Calculated properties

orthorhombic tricopper silicide (Pmmn, orthorhombic)
functional: r²SCAN
real part of the dielectric function at 633 nm: -1.3
imaginary dielectric function ε2(633 nm): 7.8

tetragonal strontium nickel copper nitride Sr2NiCuN (P4/mmm, tetragonal)
functional: r²SCAN
real part of the dielectric function at 633 nm: 1.2
imaginary dielectric function ε2(633 nm): 11